crystal & system & functional & remark & result \\
\hline
an O vacancy near the interface of SiO2 on 4H-SiC(1-100) & 1.2 Å into the amorphous SiO2 from interface 2, at a site bonded to 2 Si & DFT-HSE06 & one site in one model & net spin moment (charge state 0) 0.00 μB; shortest distance across the vacancy, Si-Si (charge state 0) 2.53 Å \\
V_O + 2 F near the m-HfO$_2$(001)/a-SiO$_2$ interface & within monoclinic HfO$_2$, 0.2 Å away from interface no. 1 & DFT-HSE06 & one site in one model & net spin moment (charge state 0) 0.00 μB \\